LAK on r2SCAN geometries gives an O atom (bonded to 3 Ga and 1 Zn; to 3 Ga without the defect; 3.45 Å from the defect) at interstitial H (charge +1; as a hydroxyl; nearest metals Ga at 2.5 Å, Ga at 2.6 Å, Ga at 2.6 Å, Ga at 2.7 Å and Ga at 3.3 Å) in amorphous Ga-Zn oxide (Ga:Zn = 5:1) (remark: such values missed their lab check; a learned potential made the glass; includes a lasting rearrangement of the glass) an electric quadrupole coupling constant C_Q of the O-17 nucleus of 3.88 MHz. LAK on r2SCAN geometries predicts that an O atom (bonded to 2 Ga and 1 Zn; to 1 Ga and 3 Zn without the defect; 2.83 Å from the defect) at interstitial H (charge -1; as H on metal; nearest metals Ga at 1.5 Å, Ga at 2.7 Å, Ga at 2.8 Å, Ga at 3.2 Å and Zn at 3.3 Å) in low-density a-InGaZnO4 model with ρ = 5.53 g·cm⁻³ (remark: such values missed their lab check; a learned potential made the glass; usually not the lowest form at this charge; includes a lasting rearrangement of the glass) has an electric quadrupole coupling constant C_Q of the O-17 nucleus of 2.88 MHz. LAK on r2SCAN geometries gives an O atom (bonded to 1 In and 3 Zn; 2.93 Å from the defect) at interstitial H (charge +1; as a hydroxyl; nearest metals Zn at 2.4 Å, Zn at 2.5 Å, In at 2.6 Å, In at 2.7 Å and In at 2.7 Å) in amorphous In-Zn oxide (In:Zn = 1:3) (remark: such values missed their lab check; a learned potential made the glass) an electric quadrupole coupling constant C_Q of the O-17 nucleus of 3.17 MHz. LAK on r2SCAN geometries gives an O atom (bonded to 2 In and 1 Zn at 2.01 to 2.08 Å) in amorphous In-Ga-Zn oxide (In:Ga:Zn = 3:1:1) (defect-free, quenched sample 5) (remark: such values missed their lab check; a learned potential made the glass) an electric quadrupole coupling constant C_Q of the O-17 nucleus of 5.68 MHz. r2SCAN with semicore states gives an O atom (bonded to 1 In and 2 Ga at 1.92 to 2.20 Å) in amorphous In-Ga-Zn oxide (In:Ga:Zn = 1:4:1) (defect-free, quenched sample 4) (remark: such values missed their lab check; a learned potential made the glass) an electric quadrupole coupling constant C_Q of the O-17 nucleus of 3.30 MHz. LAK on r2SCAN geometries gives an O atom (bonded to 4 Zn; 3.72 Å from the defect) at interstitial H (charge -1; as a hydroxyl; nearest metals Zn at 2.4 Å, Zn at 2.4 Å, Ga at 2.5 Å, Zn at 2.9 Å and Zn at 3.1 Å) in amorphous Ga-Zn oxide (Ga:Zn = 1:2) (remark: such values missed their lab check; a learned potential made the glass; metals trap two of the electrons, and in HSE06 such forms are almost never as stable as charge +1; includes a lasting rearrangement of the glass; the sign means little, as η is near 1) an electric quadrupole coupling constant C_Q of the O-17 nucleus of -1.10 MHz. r2SCAN with semicore states gives an O atom (bonded to 1 In, 1 Ga and 1 Zn at 1.82 to 2.06 Å) (the 2nd highest in coupling of 3 such) in amorphous multicomponent oxide with In, Ga and Zn cations in a mole ratio of 1:3:6 (no defects, quench #7) (remark: such values missed their lab check; a learned potential made the glass) an electric quadrupole coupling constant C_Q of the O-17 nucleus of 5.41 MHz. HSE06 on r2SCAN geometries gives an O atom (bonded to 1 Ga and 2 Zn; 3.48 Å from the defect) at an O vacancy (charge +2; the missing O was bonded to 2 Ga and 1 Zn; nearest metals Ga at 2.0 Å, Ga at 2.1 Å, Zn at 2.1 Å, Ga at 2.2 Å and Ga at 3.2 Å) in gallium zinc oxide (amorphous, 1 Ga per 1 Zn) (remark: such values missed their lab check; a learned potential made the glass; includes a lasting rearrangement of the glass) an electric quadrupole coupling constant C_Q of the O-17 nucleus of 6.12 MHz. r2SCAN meta-GGA gives an O atom (bonded to 1 Ga and 3 Zn; 2.84 Å from the defect) at an O vacancy holding one H (charge +1; as H on metal; the missing O was bonded to 2 Ga and 2 Zn; nearest metals Zn at 1.7 Å, Ga at 1.9 Å, Ga at 2.3 Å, Zn at 2.4 Å and Ga at 3.4 Å) in amorphous In-Ga-Zn oxide (In:Ga:Zn = 1:3:2) (remark: such values missed their lab check; a learned potential made the glass) an electric quadrupole coupling constant C_Q of the O-17 nucleus of 3.22 MHz and an asymmetry ηQ of the quadrupole coupling tensor of 0.88. r2SCAN meta-GGA gives an O atom (bonded to 1 In and 2 Ga; 3.64 Å from the defect) at interstitial H (charge +1; as a hydroxyl; nearest metals Ga at 2.4 Å, In at 2.6 Å, In at 2.7 Å, In at 3.0 Å and Ga at 3.1 Å) in indium gallium oxide (amorphous, 1 In per 2 Ga) (remark: such values missed their lab check; a learned potential made the glass) an electric quadrupole coupling constant C_Q of the O-17 nucleus of 4.84 MHz and an asymmetry ηQ of the quadrupole coupling tensor of 0.33. r2SCAN meta-GGA gives an O atom (bonded to 4 In; 3.57 Å from the defect) at interstitial H (charge +1; as a hydroxyl; nearest metals In at 2.6 Å, In at 2.8 Å, In at 2.9 Å, In at 2.9 Å and In at 3.1 Å) in indium zinc oxide (amorphous, 5 In per 1 Zn) (remark: such values missed their lab check; a learned potential made the glass; the sign means little, as η is near 1) an electric quadrupole coupling constant C_Q of the O-17 nucleus of -2.15 MHz and an asymmetry ηQ of the quadrupole coupling tensor of 0.97. HSE06 on r2SCAN geometries predicts that an O atom (of a hydroxyl; neighbours Ga at 1.83 Å (which has 4 O), In at 2.19 Å (6 O); H at 0.973 Å; 0.97 Å from the defect) at interstitial H (charge -1; as a hydroxyl; nearest metals Ga at 2.3 Å, In at 2.6 Å, In at 2.8 Å, In at 2.8 Å and Ga at 3.0 Å) in amorphous multicomponent oxide with In, Ga and Zn cations in a mole ratio of 3:1:2 (remark: such values missed their lab check; a learned potential made the glass; it may ionize in a larger cell; metals trap two of the electrons, and in HSE06 such forms are almost never as stable as charge +1; the sign means little, as η is near 1) has an electric quadrupole coupling constant C_Q of the O-17 nucleus of -5.88 MHz and an asymmetry ηQ of the quadrupole coupling tensor of 0.96. r2SCAN meta-GGA gives an O atom (bonded to 1 In and 3 Zn; to 2 In and 2 Zn without the defect; 3.66 Å from the defect) at an O vacancy holding one H (charge -1; as H on metal; the missing O was bonded to 3 In; nearest metals In at 1.7 Å, In at 2.3 Å, In at 2.5 Å, In at 3.0 Å and In at 3.0 Å) in indium zinc oxide (amorphous, 2 In per 1 Zn) (remark: such values missed their lab check; a learned potential made the glass; the structure isn't a minimum in HSE06; it may ionize in a larger cell; metals trap two of the electrons, and in HSE06 such forms are almost never as stable as charge +1) an electric quadrupole coupling constant C_Q of the O-17 nucleus of 3.99 MHz and an asymmetry ηQ of the quadrupole coupling tensor of 0.49. LAK on r2SCAN geometries predicts that an O atom (bonded to 3 Ga; 2.60 Å from the defect) at interstitial H (charge -1; as a hydroxyl; nearest metals In at 2.4 Å, Ga at 2.4 Å, Ga at 2.5 Å, Ga at 2.8 Å and Ga at 3.1 Å) in amorphous In-Ga oxide (In:Ga = 1:1) (remark: such values missed their lab check; a learned potential made the glass; it may ionize in a larger cell; metals trap two of the electrons, and in HSE06 such forms are almost never as stable as charge +1) has an electric quadrupole coupling constant C_Q of the O-17 nucleus of 5.75 MHz. HSE06 on r2SCAN geometries predicts that an O atom (bonded to 1 In and 3 Zn; 3.89 Å from the defect) at interstitial H (charge -1; as H on metal; nearest metals Zn at 1.7 Å, Zn at 1.7 Å, Zn at 2.9 Å, Zn at 3.1 Å and Zn at 3.2 Å) in indium zinc oxide (amorphous, 1 In per 5 Zn) (remark: such values missed their lab check; a learned potential made the glass; usually not the lowest form at this charge) has an electric quadrupole coupling constant C_Q of the O-17 nucleus of 2.51 MHz. r2SCAN meta-GGA gives an O atom (bonded to 2 Ga and 2 Zn; 2.02 Å from the defect) at an O vacancy (charge +2; the missing O was bonded to 2 Ga and 2 Zn; nearest metals Ga at 1.9 Å, Zn at 2.4 Å, Ga at 2.4 Å, Zn at 2.5 Å and Zn at 3.6 Å) in amorphous In-Ga-Zn oxide (In:Ga:Zn = 2:1:3) (remark: such values missed their lab check; a learned potential made the glass; includes a lasting rearrangement of the glass) an electric quadrupole coupling constant C_Q of the O-17 nucleus of -3.20 MHz and an asymmetry ηQ of the quadrupole coupling tensor of 0.79. r2SCAN with semicore states gives an O atom (bonded to 3 In and 1 Ga at 1.97 to 2.27 Å) in indium gallium oxide (amorphous, 2 In per 1 Ga) (no defects, quench #7) (remark: such values missed their lab check; a learned potential made the glass) an electric quadrupole coupling constant C_Q of the O-17 nucleus of 3.35 MHz. LAK on r2SCAN geometries predicts that an O atom (bonded to 3 Ga; 3.15 Å from the defect) (the higher in coupling of 2 such) at an O vacancy holding two H (charge +2; as one H on metal and a hydroxyl; the missing O was bonded to 3 Ga; nearest metals Ga at 1.7 Å, Ga at 2.1 Å, Ga at 2.9 Å, Ga at 3.3 Å and Ga at 3.4 Å) in Ga2O3 in the amorphous phase (remark: such values missed their lab check; a learned potential made the glass) has an electric quadrupole coupling constant C_Q of the O-17 nucleus of 5.54 MHz. LAK on r2SCAN geometries gives an O atom (bonded to 1 Ga and 2 Zn at 1.80 to 1.90 Å) in gallium zinc oxide (amorphous, 1 Ga per 5 Zn) (no defects, quench #3) (remark: such values missed their lab check; a learned potential made the glass) an electric quadrupole coupling constant C_Q of the O-17 nucleus of 4.06 MHz. r2SCAN with semicore states predicts that an O atom (bonded to 3 Ga at 1.85 to 1.90 Å) (the 3rd highest in coupling of 3 such) in indium gallium oxide (amorphous, 1 In per 5 Ga) (no defects, quench #7) (remark: such values missed their lab check; a learned potential made the glass) has an electric quadrupole coupling constant C_Q of the O-17 nucleus of 5.33 MHz. r2SCAN with semicore states predicts that an O atom (bonded to 3 In at 2.05 to 2.11 Å) in amorphous multicomponent oxide with In, Ga and Zn cations in a mole ratio of 2:3:1 (no defects, quench #7) (remark: such values missed their lab check; a learned potential made the glass) has an electric quadrupole coupling constant C_Q of the O-17 nucleus of 4.17 MHz. HSE06 on r2SCAN geometries predicts that an O atom (bonded to 3 In and 1 Ga; 3.71 Å from the defect) at an O vacancy holding one H (charge -1; as H on metal; the missing O was bonded to 1 In, 2 Ga and 1 Zn; nearest metals Ga at 1.8 Å, In at 1.9 Å, Ga at 2.3 Å, Zn at 2.3 Å and Ga at 3.5 Å) in amorphous multicomponent oxide with In, Ga and Zn cations in a mole ratio of 3:2:1 (remark: such values missed their lab check; a learned potential made the glass; metals trap two of the electrons, and in HSE06 such forms are almost never as stable as charge +1; the sign means little, as η is near 1) has an electric quadrupole coupling constant C_Q of the O-17 nucleus of -1.62 MHz. HSE06 on r2SCAN geometries predicts that an O atom (bonded to 2 In and 2 Ga; 2.90 Å from the defect) at an O vacancy holding two H (charge +2; as one H on metal and a hydroxyl; the missing O was bonded to 2 In and 1 Zn; nearest metals In at 1.8 Å, Zn at 2.5 Å, Zn at 2.7 Å, In at 2.8 Å and Zn at 3.2 Å) in amorphous multicomponent oxide with In, Ga and Zn cations in a mole ratio of 2:1:2 (remark: such values missed their lab check; a learned potential made the glass; the structure isn't a minimum in HSE06; includes a lasting rearrangement of the glass) has an electric quadrupole coupling constant C_Q of the O-17 nucleus of 2.61 MHz. r2SCAN meta-GGA predicts that an O atom (bonded to 1 In and 4 Zn; to 1 In and 3 Zn without the defect; 3.79 Å from the defect) at an O vacancy holding one H (charge +1; as H on metal; the missing O was bonded to 3 In and 2 Zn; nearest metals Zn at 1.9 Å, In at 2.1 Å, In at 2.5 Å, In at 2.7 Å and Zn at 2.7 Å) in indium zinc oxide (amorphous, 1 In per 2 Zn) (remark: such values missed their lab check; a learned potential made the glass) has an electric quadrupole coupling constant C_Q of the O-17 nucleus of 2.02 MHz and an asymmetry ηQ of the quadrupole coupling tensor of 0.66. LAK on r2SCAN geometries gives an O atom (bonded to 3 In and 1 Zn at 1.99 to 2.23 Å) in amorphous multicomponent oxide with In, Ga and Zn cations in a mole ratio of 4:1:1 (no defects, quench #6) (remark: such values missed their lab check; a learned potential made the glass) an electric quadrupole coupling constant C_Q of the O-17 nucleus of -2.07 MHz. r2SCAN meta-GGA predicts that an O atom (bonded to 2 In and 1 Ga; 3.22 Å from the defect) at an O vacancy (charge 0; the missing O was bonded to 1 In and 3 Zn; nearest metals Zn at 1.5 Å, Zn at 1.6 Å, Zn at 1.6 Å, In at 2.4 Å and Zn at 3.6 Å) in amorphous In-Ga-Zn oxide (In:Ga:Zn = 1:1:4) (remark: such values missed their lab check; a learned potential made the glass) has an electric quadrupole coupling constant C_Q of the O-17 nucleus of 3.93 MHz and an asymmetry ηQ of the quadrupole coupling tensor of 0.83. r2SCAN with semicore states predicts that an O atom (bonded to 3 In and 1 Zn at 1.91 to 2.38 Å) in amorphous In-Ga-Zn oxide (In:Ga:Zn = 5:1:3) (defect-free, quenched sample 5) (remark: such values missed their lab check; a learned potential made the glass) has an electric quadrupole coupling constant C_Q of the O-17 nucleus of 1.84 MHz. r2SCAN meta-GGA predicts that an O atom (bonded to 1 In and 3 Zn; 3.82 Å from the defect) at an O vacancy holding one H (charge -1; as H on metal; the missing O was bonded to 2 In and 2 Zn; nearest metals Zn at 1.8 Å, In at 1.9 Å, In at 1.9 Å, Zn at 2.5 Å and Zn at 3.1 Å) in amorphous multicomponent oxide with In, Ga and Zn cations in a mole ratio of 5:1:6 (remark: such values missed their lab check; a learned potential made the glass; the structure isn't a minimum in HSE06; metals trap two of the electrons, and in HSE06 such forms are almost never as stable as charge +1; the sign means little, as η is near 1) has an electric quadrupole coupling constant C_Q of the O-17 nucleus of -0.92 MHz and an asymmetry ηQ of the quadrupole coupling tensor of 0.98. HSE06 on r2SCAN geometries gives an O atom (bonded to 1 In and 3 Zn; 3.14 Å from the defect) at an O vacancy with one H 3.6 Å away (charge -1; as H on metal; the missing O was bonded to 1 In and 3 Zn; the metals nearest to the vacant site are In at 2.0 Å, Zn at 2.1 Å, In at 2.4 Å, In at 2.6 Å and Zn at 3.1 Å) in amorphous In-Zn oxide (In:Zn = 1:1) (remark: such values missed their lab check; a learned potential made the glass; it may ionize in a larger cell; metals trap two of the electrons, and in HSE06 such forms are almost never as stable as charge +1) an electric quadrupole coupling constant C_Q of the O-17 nucleus of -3.17 MHz. r2SCAN meta-GGA predicts that an O atom (bonded to 4 In; 3.49 Å from the defect) at interstitial H (charge +1; as a hydroxyl; nearest metals Zn at 2.5 Å, In at 2.8 Å, In at 2.9 Å, In at 3.0 Å and In at 3.0 Å) in amorphous multicomponent oxide with In, Ga and Zn cations in a mole ratio of 10:1:1 (remark: such values missed their lab check; a learned potential made the glass; the structure isn't a minimum in HSE06; includes a lasting rearrangement of the glass) has an electric quadrupole coupling constant C_Q of the O-17 nucleus of -3.07 MHz and an asymmetry ηQ of the quadrupole coupling tensor of 0.15. LAK on r2SCAN geometries predicts that an O atom (bonded to 1 Ga and 2 Zn; 1.60 Å from the defect) at interstitial H (charge +1; as a hydroxyl; nearest metals Ga at 2.5 Å, In at 2.7 Å, Zn at 2.7 Å, Zn at 2.7 Å and Zn at 2.9 Å) in amorphous multicomponent oxide with In, Ga and Zn cations in a mole ratio of 1:1:2 (remark: such values missed their lab check; a learned potential made the glass) has an electric quadrupole coupling constant C_Q of the O-17 nucleus of -2.56 MHz.